compound & system & functional & remark & result \\
\hline
porous organosilicate glass (SiCOH) with two methyl groups to three Si (modelled as Si27C18O45H54) & reaction Si-CH3 + HBr → Si-Br + CH4 of one molecule with one Si-CH3 bond, at one 1.84 Å bond picked for a low product, with the attacked Si bonded to 3 O and 1 C, and the leaving C to 3 H and 1 Si at angles of 110°, 111° and 111° to the bond, in the product & r²SCAN+rVV10 & the glass is a bond-switching model & Bader charge on the attacked Si atom 3.15 e; partial charge (Bader) on the molecule's Br -0.73 e \\
amorphous SiOₓ with x = 1.5 (modelled as Si44O66) & reaction Si-O + H2 → Si-H + H-O of one molecule with one Si-O bond, at one 1.63 Å bond picked as typical, with the attacked Si bonded to 3 O and 1 Si, and the leaving O to 2 Si at an angle of 146° to the bond, with the molecule beside it, before it reacts & r²SCAN+rVV10 & the glass is a bond-switching model & Bader charge on the attacked Si atom 2.44 e; Bader charge on the leaving O atom -1.65 e; Bader charge q of the attacking H from the incoming molecule -0.01 e; atoms-in-molecules (AIM) net charge of the transferred hydrogen 0.01 e \\